| formula | space group | method | result |
|---|---|---|---|
| trigonal ZrSi5C4Ge2 | #156 | HSE06 hybrid DFT | formation energy from the elements 0.18 eV atom⁻¹ |
| rhombohedral Ca2CuZn3 | #166 | rVV10 | electronic density of states near the Fermi level (within about 0.2 eV) 0.568 states/eV per atom |
| TiMo2Cr | P4/mmm | DFT (PBEsol) | formation energy from the elements -0.03 eV atom⁻¹ |
| monoclinic WMo2STe5 | #8 | rVV10 | electron band mass 0.65 mₑ |